When a Ga atom (bonded to 6 O; 3.71 Å from the defect) at an O vacancy holding one H (charge +1; as H on metal; the missing O was bonded to 3 Ga; nearest metals Ga at 1.8 Å, Ga at 2.0 Å, Ga at 2.2 Å, Ga at 3.1 Å and Zn at 3.1 Å) in amorphous In-Ga-Zn oxide (In:Ga:Zn = 1:4:1) is calculated with r2SCAN meta-GGA (remark: not checked against measurements; a learned potential made the glass; without the cell's charged background, about 0.2 eV higher per unit of positive charge; with the core hole its sign may differ), the initial-state Ga 1s binding-energy shift (relative to its element's mean in the defect-free film) is -0.44 eV and the initial-state Ga 1s binding-energy shift (relative to the same atom without the defect) is 0.07 eV.
We ran HSE06 + Boltzmann transport with a constant relaxation time on hexagonal Lu5Pb3 (space group P63/mcm, #193) (cell and coordinates from the r²SCAN meta-GGA) (remark: the same calculation in r2SCAN missed its lab check on Hall coefficients for a constant mean free path) and found that its ordinary weak-field Hall coefficient at 295 K (negative if electron-like) (field along a) is -17.1 ×10⁻¹⁰ m³/C, its ordinary weak-field Hall coefficient at 295 K (negative if electron-like) (field along c) is -2.67 ×10⁻¹⁰ m³/C and its ordinary weak-field Hall coefficient at 295 K (negative if electron-like) (averaged over directions) is -12.3 ×10⁻¹⁰ m³/C.
We ran r2SCAN-D4/SMD//B3LYP-D4 with no outer waters on the reaction of [TiF(OH)3(H2O)2] with HF in water to give [TiF2(OH)2(H2O)2] and H2O (remark: not checked against measurements, and ωB97M-V/SMD's mean absolute error on binding constants is 8.1 log units) and found that its log10 of the equilibrium constant at 25 °C is 10.9.
We ran r2SCAN-D4//ωB97X-D3(BJ) on the gas-phase dissociation InMe2(SiCl3) → InMe2 + SiCl3 (remark: not checked against measurements) and found that its bond dissociation energy at 0 K is 2.56 eV.